Computed values

| compound | symmetry | theory | magnetization M [μB per atom] |
|---|---|---|---|
| Th2Si | I4/mcm | r²SCAN | 0.0 |
| PSc₄ | #57 | r²SCAN | 0.2 |
| Ca2YN2 | Pmmn | r²SCAN | 0.0 |
| Br₂Cs₂HgO | #12 | r²SCAN+rVV10 | 0.0 |
| scheelite-type BaMoO4 | I41/a | r²SCAN+U | 0.0 |
| F₅K₃O₂U | #88 | r²SCAN | 0.0 |
| FeLi₂S₂ | #156 | PBE | 0.0 |
| CsF₃Tl₂ | #164 | HSE06 | 0.0 |
| Bi₃Rh | #62 | r²SCAN+D4 | 0.0 |
| cristobalite-like GeSe₂ | #122 | HSEsol | 0.0 |
| LaNi₂O₆Y | #4 | r²SCAN | 0.2 |
| LaMnN₂ | #59 | r²SCAN | 0.0 |
| AlGeTi | #141 | r²SCAN | 0.0 |
| Cs2AgMnF6 | I4/mmm | r²SCAN | 0.4 |
| As₂F₇Rb | #15 | r²SCAN | 0.0 |
| C14 LuTc₂ | - | r²SCAN | 0.0 |
| CrO₅S | #2 | r²SCAN+U | 0.3 |
| Ni₂O₁₁P₂Sr₄ | #166 | r²SCAN | 0.0 |
| CsBiF6 | R-3 | r²SCAN+rVV10 | 0.0 |
| BiRhSe | #198 | r²SCAN+rVV10 | 0.0 |
| K2TcCl6 | P-3m1 | r²SCAN+rVV10 | 0.0 |
| CoMnSe2 | R3m | r²SCAN | 0.0 |
| As₄Ce₂Zn | #115 | PBE | 0.0 |
| BeLiMoO₃ | #186 | r²SCAN+U | 0.0 |